CdMgSSe (R3m) (-0.75% biaxial strain in the (0001) plane) was studied in DFT-PBEsol, where its V/N equals 25.1 Å3/atom.
Within DFT-r2SCAN, Mg2ZrO4 (C2/m) is found to have a calculated bandgap energy of 4.46 eV.